First-principles data

Within r2SCAN, In2ScAl5N8 [#8] is found to have a conduction-band effective mass of 0.28 m0. HgZn4SeTe4 [#8] was studied in MACE-MPA-0 (machine-learned potential) (remark: without LO-TO splitting), where its ω_max(Γ) equals 198 1/cm. AuCu3-type GdSn3 was studied in HSE06 (remark: not the ground state), where its magnetic moment per atom equals 1.78 Bohr magnetons per atom. Within rev-vdW-DF2, Nb2Zr2CN3 [#166] is found to have a density of states within about 0.2 eV of the Fermi energy of 0.361 states/eV per atom. KAuS2O8 [#2] was studied in HSE06 (remark: doubtful: two programs disagree under PBEsol), where its b-axis lattice constant equals 5.227 Å, its lattice parameter c equals 8.976 Å and its K-site bond length averaged over the 12 nearest neighbours equals 3.129 Å. Within PBEsol, Fe3Co3Ni [#107] is found to have a magnetic moment per atom of 1.80 Bohr magnetons per atom. Within HSE06, Re3Ge [#139] (remark: doubtful: it includes the strain energy of another functional's geometry) is found to have a formation enthalpy of 0.40 eV/atom. Within PBEsol, HgZnS2 [#186] is found to have a formation enthalpy of -0.46 eV/atom.